According to DFT (r2SCAN), a Zn atom (bonded to 4 O at 1.93 to 2.07 Å) in non-crystalline InGaZnO₄ (quenched sample no. 4, free of defects) (remark: such values missed their lab check; a learned potential made the glass) has a C_Q(⁶⁷Zn) of 17.1 MHz and a quadrupolar asymmetry parameter η_Q of 0.44.